Calculated properties

| compound | system | functional | remark | initial-state Ga 1s core-level shift (CLS) from the mean Ga binding energy in the defect-free film [eV] | initial-state gallium 1s core-electron binding energy minus that of the same atom without the defect [eV] |
|---|---|---|---|---|---|
| amorphous InGaZnO4 | Ga atom (with a share of the trapped electrons; neighbours O at 1.86, 1.88 and 1.97 Å; nearest metal Zn at 2.32 Å; 2.62 Å from the defect) at an O vacancy holding one H (charge -1; as H on metal; the missing O was bonded to 1 Ga and 2 Zn; nearest metals Zn at 1.9 Å, Ga at 2.0 Å, Zn at 2.1 Å, Ga at 2.6 Å and Zn at 2.9 Å) | r2SCAN | not checked against measurements; a learned potential made the glass; metals trap two of the electrons, and in HSE06 such forms are almost never as stable as charge +1; includes a lasting rearrangement of the glass; without the cell's charged background, about 0.2 eV higher per unit of positive charge; with the core hole its sign may differ | -0.05 | -0.20 |